GGA-PBEsol predicts that AlB$_{3}$N$_{4}$ (#8) has an average distance between B and its 4 nearest neighbours of 1.619 angstrom and an average distance between Al and its 4 nearest neighbours of 1.784 angstrom.